Computed values

DFT-r2SCAN run on Ti vacancy in a stack of orthorhombic Hf0.5Zr0.5O2 between TiN(111) electrodes, 6.3×10¹³ cm⁻² in the electrode's outermost atomic plane at interface 1, on a site with bonds to 3 N, 1 O and 1 Zr (remark: one site in one model; the defect moves or rebonds away from this site; includes another atom's leaving its site) finished: shortest distance across the vacancy, O-Zr = 2.35 Å